{"compound": "K3MnB2O6", "space_group": "Pnnm", "method": "PBE+U", "average volume per atom [A^3/atom]": 16.0}
{"compound": "VGeSi", "space_group": "I4mm", "method": "LDA", "average volume per atom [A^3/atom]": 13.1}
{"compound": "AlB3N4", "space_group": "Pmm2", "method": "HSE06@PBE", "calculated electronic band gap [eV]": 4.07}
{"compound": "Pb3Cr2Ge4O14", "space_group": "P1", "method": "PBE+U", "lattice constant a [Å]": 4.894, "unit-cell parameter b [Å]": 8.482, "c [Å]": 8.947}